First-principles data

* LiAl(PO4)F in P-1: r2SCAN ΔEf -3.0 eV per atom
* Ac₄NiMn₃O₁₂ in P4/m, #83: r2SCAN+U ΔEf -2.9 eV per atom